1. As$_2$Se$_3$ (space group C2/m), interstitial aluminum atom (Al$_\text{i}$), under the most favourable growth conditions for the dopant, Δμ_Al = -2.17 eV relative to the elemental phase: r²SCAN+rVV10 with HSE06 band edges (remark: a lower state may be missing; not checked against measurements) formation energy at the VBM for charge state -1 2.88 eV